Computed values

| crystal | space group | case | method | theoretical band gap [eV] |
|---|---|---|---|---|
| YInSe$_{3}$(11$\bar{2}$0) surface | R3c, rhombohedral | 10.6 Å film | PBEsol | 1.17 |
| YZnSn$_{2}$(100) surface | P4/nmm, tetragonal | 4.3 Å film | HSEsol | 0.00 |
| ScAgCuIn(110) surface | F$\bar{4}$3m, cubic | 9.2 Å film | HSE12 | 0.00 |
| YbPt$_{3}$ | Pm$\bar{3}$m, cubic | - | HSE06 | 0.00 |